Within r2SCAN+D3(BJ), the Sb_Se defect in 1T-titanium(IV) selenide (1 in 18) is found to have a near-Fermi-level density of states (DOS, window half-width ≈ 0.4 eV) of 0.321 states/eV per atom.